Simulation summary

## Y4MgIr (F-43m)
r²SCAN results
11 component of the elastic stiffness tensor in Voigt notation: 93.5 GPa
12 component of the elastic stiffness tensor in Voigt notation: 40.1 GPa
44 component of the elastic stiffness tensor in Voigt notation: 20.8 GPa